Computed values

r²SCAN predicts that BaMg2PdZn [#123] has a mean Bader atomic volume of barium of 31.8 Å^3, a mean Bader atomic volume of magnesium of 12.5 Å^3, a mean Bader atomic volume of palladium of 47.2 Å^3 and a mean Bader atomic volume of zinc of 25.6 Å^3.
r²SCAN gives Ir2RhY4 [#166] a mean Bader atomic volume of yttrium of 15.9 Å^3, a mean Bader atomic volume of rhodium of 23.8 Å^3 and a mean Bader atomic volume of iridium of 34.8 Å^3.
r²SCAN gives In3Pd2Sr4 [#12] a mean Bader atomic volume of strontium of 24.9 Å^3, a mean Bader atomic volume of palladium of 29.8 Å^3 and a mean Bader atomic volume of indium of 39.0 Å^3.
r2SCAN+U gives GaO4VZn [#12] a mean Bader atomic volume of zinc of 10.8 Å^3, a mean Bader atomic volume of gallium of 6.9 Å^3, a mean Bader atomic volume of vanadium of 7.8 Å^3 and a mean Bader atomic volume of oxygen of 12.0 Å^3.
r2SCAN+rVV10 gives BiScSe3 [#11] a mean Bader atomic volume of bismuth of 24.0 Å^3, a mean Bader atomic volume of scandium of 10.8 Å^3 and a mean Bader atomic volume of selenium of 34.0 Å^3.
r²SCAN predicts that Fe5Ta6W [#65] has a mean Bader atomic volume of tantalum of 14.7 Å^3, a mean Bader atomic volume of tungsten of 18.9 Å^3 and a mean Bader atomic volume of iron of 14.1 Å^3.
r2SCAN+rVV10 predicts that C12H16N2O5S [P-1] has a mean Bader atomic volume of carbon of 9.0 Å^3, a mean Bader atomic volume of hydrogen of 5.6 Å^3, a mean Bader atomic volume of oxygen of 17.4 Å^3, a mean Bader atomic volume of nitrogen of 15.2 Å^3 and a mean Bader atomic volume of sulfur of 5.6 Å^3.
r²SCAN gives GaNi9Y2 [#65] a mean Bader atomic volume of yttrium of 14.2 Å^3, a mean Bader atomic volume of nickel of 13.3 Å^3 and a mean Bader atomic volume of gallium of 14.1 Å^3.
r²SCAN predicts that Cu3Sb4Sc3 [#220] has a mean Bader atomic volume of scandium of 12.2 Å^3, a mean Bader atomic volume of copper of 16.1 Å^3 and a mean Bader atomic volume of antimony of 28.8 Å^3.
r²SCAN gives Ca3MnN4 [Pmn21] a mean Bader atomic volume of calcium of 13.4 Å^3, a mean Bader atomic volume of manganese of 8.3 Å^3 and a mean Bader atomic volume of nitrogen of 18.7 Å^3.
r²SCAN gives GaGe2Ru3Sc3 [#189] a mean Bader atomic volume of scandium of 10.2 Å^3, a mean Bader atomic volume of ruthenium of 20.5 Å^3, a mean Bader atomic volume of gallium of 12.8 Å^3 and a mean Bader atomic volume of germanium of 19.9 Å^3.
r²SCAN predicts that ScZr6Zn2 [C2/m] has a mean Bader atomic volume of scandium of 13.1 Å^3, a mean Bader atomic volume of zirconium of 22.0 Å^3 and a mean Bader atomic volume of zinc of 23.7 Å^3.
r²SCAN predicts that BaBr2F8 [#82] has a mean Bader atomic volume of barium of 23.8 Å^3, a mean Bader atomic volume of bromine of 18.8 Å^3 and a mean Bader atomic volume of fluorine of 15.3 Å^3.
r²SCAN gives BNa3O8P2 [#15] a mean Bader atomic volume of sodium of 8.7 Å^3, a mean Bader atomic volume of boron of 1.1 Å^3, a mean Bader atomic volume of phosphorus of 2.9 Å^3 and a mean Bader atomic volume of oxygen of 16.3 Å^3.
r²SCAN gives Gd3NbO7 [#20] a mean Bader atomic volume of gadolinium of 14.6 Å^3, a mean Bader atomic volume of niobium of 8.9 Å^3 and a mean Bader atomic volume of oxygen of 14.2 Å^3.
r²SCAN gives apatite-type As3ClO12Sr5 a mean Bader atomic volume of strontium of 17.1 Å^3, a mean Bader atomic volume of arsenic of 7.8 Å^3, a mean Bader atomic volume of oxygen of 16.0 Å^3 and a mean Bader atomic volume of chlorine of 29.1 Å^3.
r2SCAN+rVV10 gives Na2MgBr4 [Cmmm] a mean Bader atomic volume of sodium of 9.3 Å^3, a mean Bader atomic volume of magnesium of 6.1 Å^3 and a mean Bader atomic volume of bromine of 40.9 Å^3.
r2SCAN+U gives CeLaNa2O12Ti4 [#5] a mean Bader atomic volume of sodium of 8.1 Å^3, a mean Bader atomic volume of lanthanum of 17.2 Å^3, a mean Bader atomic volume of cerium of 16.7 Å^3, a mean Bader atomic volume of titanium of 6.6 Å^3 and a mean Bader atomic volume of oxygen of 12.7 Å^3.
r2SCAN+rVV10 predicts that BaTm2Se4 [Pnma] has a mean Bader atomic volume of barium of 26.4 Å^3, a mean Bader atomic volume of thulium of 15.2 Å^3 and a mean Bader atomic volume of selenium of 34.3 Å^3.
r2SCAN+rVV10 gives C [R-3m] a mean Bader atomic volume of carbon of 9.0 Å^3.
r2SCAN+rVV10 gives CsS2 [#122] a mean Bader atomic volume of cesium of 39.3 Å^3 and a mean Bader atomic volume of sulfur of 32.6 Å^3.
r²SCAN gives Ba4Ir2O10Ti [#36] a mean Bader atomic volume of barium of 22.8 Å^3, a mean Bader atomic volume of titanium of 7.0 Å^3, a mean Bader atomic volume of iridium of 11.6 Å^3 and a mean Bader atomic volume of oxygen of 13.1 Å^3.
r2SCAN+rVV10 predicts that BaSe2 [Cm] has a mean Bader atomic volume of barium of 29.2 Å^3 and a mean Bader atomic volume of selenium of 38.0 Å^3.
r²SCAN gives Hf3In3Ir2 [#189] a mean Bader atomic volume of hafnium of 14.1 Å^3, a mean Bader atomic volume of iridium of 23.9 Å^3 and a mean Bader atomic volume of indium of 22.5 Å^3.